Calculated properties

Al3PAsSb (space group Cm), on the lattice of Ga3PAsSb by PBEsol → lowest optical phonon frequency at Γ (imaginary shown as negative) 71.42 cm⁻¹